DFT (r2SCAN) gives cubic Co1 Ni1 Sc1 Sn1 (#216) a DOS(E_F) of 0.23 per eV per atom.
r²SCAN+U predicts that monoclinic Ba1 Fe2 O14 P4 (#15) has a Pugh's ratio B/G of 1.33, a compressional wave velocity of 5.81 km/s, a transverse speed of sound of 3.56 km/s, an average acoustic velocity of 3.93 km/s, a Debye characteristic temperature of 503 K and a κ_ph,min of 1.3 W/m-K.
r²SCAN+rVV10 gives monoclinic Ba2 Ca1 Ga2 P4 (#12) a calculated volume deformation potential of the minimum direct band gap of 1.41 eV and a B of 50.9 GPa.
DFT (r2SCAN) predicts that monoclinic Cu4 Hf2 Pd3 (#12) has a DOS(E_F) of 0.29 per eV per atom.
DFT (r2SCAN) predicts that orthorhombic Cu1 P4 Si3 (#42) has a L* of 64, a CIELAB red-green coordinate a* of -2, a colour coordinate b* of -6 and a CIELAB chroma of 7.
DFT (r2SCAN) gives CaRu2Al10 (Cmcm) a closest Ru–Al contact distance of 2.56 Å, a smallest aluminum–aluminum separation d_min of 2.60 Å and a closest Ca–Al contact distance of 3.16 Å.
DFT (r2SCAN) predicts that bcc Ta has a L* of 68, a CIELAB red-green coordinate a* of 15, a colour coordinate b* of -3 and a CIELAB chroma of 15.
DFT (r2SCAN) gives rhombohedral Au9 Bi2 La1 (#166) a dip position in the reflection spectrum of 520 nm and a dip reflectivity R_dip of 50 %.
DFT (r2SCAN) predicts that tetragonal Au3 Bi1 Pd12 (#123) has a calculated E_g of 0.00 eV.
DFT (r2SCAN) predicts that tetragonal Cu4 Sc3 (#139) has a net magnetization of 0.00 Bohr magnetons per atom.
DFT (r2SCAN) predicts that hexagonal Pt1 Ta2 V3 (#194) has a DOS(E_F) of 0.80 per eV per atom.
DFT (r2SCAN) gives orthorhombic Hf1 Zn5 (#65) a spectral width of the hyperbolic regime of 0.00 eV and an average interband dielectric loss factor ε″ over the 800–2500 nm band of 30.